Calculated properties

InGaZnO4 (amorphous), Ga atom (bonded to 5 O; 3.83 Å from the defect) at interstitial H (charge +1; as a hydroxyl; nearest metals In at 2.3 Å, Ga at 2.4 Å, In at 2.5 Å, Ga at 2.6 Å and Ga at 2.9 Å); LAK on r2SCAN geometries (remark: such values missed their lab check; a learned potential made the glass); ⁷¹Ga C_Q 10.5 MHz
amorphous In-Ga-Zn-O (In:Ga:Zn = 2:1:1), Ga atom (bonded to 5 O at 1.87 to 2.02 Å), quenched structure 3, no defects; HSE06 on r2SCAN geometries (remark: such values missed their lab check; a learned potential made the glass; the sign means little, as η is near 1); ⁷¹Ga C_Q 17.4 MHz
amorphous Ga2O3, Ga atom (bonded to 5 O; 3.70 Å from the defect) at an O vacancy holding one H (charge +1; as H on metal; the missing O was bonded to 3 Ga; nearest metals Ga at 1.7 Å, Ga at 2.0 Å, Ga at 2.0 Å, Ga at 2.9 Å and Ga at 3.1 Å); LAK on r2SCAN geometries (remark: such values missed their lab check; a learned potential made the glass; the sign means little, as η is near 1); ⁷¹Ga C_Q -16.5 MHz
amorphous oxide of Ga and Zn in the atomic ratio 1:1, Ga atom (bonded to 4 O at 1.79 to 1.85 Å), quenched structure 2, no defects; LAK on r2SCAN geometries (remark: such values missed their lab check; a learned potential made the glass); ⁷¹Ga C_Q -15.9 MHz
amorphous In-Ga-Zn-O (In:Ga:Zn = 1:3:6), Ga atom (neighbours O at 1.80, 1.83 and 1.85 Å; H at 1.66 Å; nearest metal Zn at 3.09 Å; 1.66 Å from the defect) at an O vacancy holding two H (charge 0; as two H on metals; the missing O was bonded to 1 In, 1 Ga and 2 Zn; nearest metals Ga at 1.8 Å, Zn at 1.8 Å, Zn at 2.5 Å, In at 2.9 Å and Zn at 3.5 Å); r2SCAN (remark: such values missed their lab check; a learned potential made the glass; includes a lasting rearrangement of the glass); ⁷¹Ga C_Q 17.1 MHz; EFG asymmetry parameter η 0.55